DFT results

## Ti3Bi3LaO12 [Pc]
r2SCAN+rVV10 results
formation energy: -2.72 eV/atom

## ZrTi2Ge [I-4]
r²SCAN results
density: 5.86 g/cm³
energy above competing phases: 137 meV/atom
cohesive energy: 5.21 eV/atom
states at Fermi level: 0.82 per eV per atom

## HoScO3 [Pnma]
r2SCAN+rVV10 results
formation energy: -3.95 eV/atom

## kawazulite (Bi2Te2Se)
optB86b-vdW results
net magnetic moment: 0.00 μB/atom

## In3Au2Sc3 [P-62m]
r²SCAN results
density: 8.60 g/cm³
energy above competing phases: -5 meV/atom
cohesive energy: 3.97 eV/atom
states at Fermi level: 0.49 per eV per atom

## Ba2PI [R-3m]
DD-r2SCANH with spin-orbit coupling results
excess of the least direct gap over the band gap by DD-r2SCANH: 0.00 eV

## (111) OsMnTi2 surface [Fm-3m]
r²SCAN results
work function: 3.57 eV

## Y3ZrO6 [R-3], (11-20) surface
r2SCAN+rVV10 results
ionization energy: 3.14 eV